| Compound | Space group | Theory | Remark | Result |
|---|---|---|---|---|
| SrCaAuAs | F-43m, No. 216 | LDA | doubtful: the gap is so narrow that the bands may be inverted | hole mass (harmonic mean over directions) 0.108 m_e |
| Ag2PtF6 | R-3, No. 148 | r2SCAN+SOC | doubtful | hole mass (harmonic mean over directions) 6.751 m_e |
| ordered Cd0.5Zn0.5Se0.75Te0.25 | Cm, No. 8 | r2SCAN | - | hole mass (harmonic mean over directions) 0.248 m_e |
| ordered K0.8Li0.2I | R-3m, No. 166 | EV93 | - | hole mass (harmonic mean over directions) 6.033 m_e |
| CaTlSbBr5Cl | P1 | PBEsol | - | hole mass (harmonic mean over directions) 1.329 m_e; shear modulus (Hill average) 5.15 GPa; Young's modulus (Hill average) 13.85 GPa; highest zone-centre vibration of the computed cell 224.7 cm⁻¹; energy of mixing from CaTlSbCl6 and CaTlSbBr6 in the P312 structure 0.263 meV/atom; Poisson's ratio (Hill average) 0.345 |
| MnGe2I6 | C2/m, No. 12 | r2SCAN+rVV10 | doubtful | hole mass (harmonic mean over directions) 1.065 m_e |
| BAl2P2As | P3m1, No. 156 | MVS | - | hole mass (harmonic mean over directions) 0.346 m_e |
| ordered Mg0.25Cd0.5Zn0.25O | Pm, No. 6 | r2SCAN | - | hole mass (harmonic mean over directions) 0.619 m_e |
| RbRhO2 | R-3m, No. 166 | LDA | doubtful | hole mass (harmonic mean over directions) 8.855 m_e |
| Ga2Te5 | Cmc21, No. 36 | r2SCAN+D3(BJ) | doubtful | hole mass (harmonic mean over directions) 0.496 m_e |
| ZnGa2SnO6 | P-3m1, No. 164 | HLE17 | doubtful | hole mass (harmonic mean over directions) 2.356 m_e |
| ordered CdS0.4Se0.2Te0.4 | I-4m2, No. 119 | r2SCAN | - | hole mass (harmonic mean over directions) 0.276 m_e |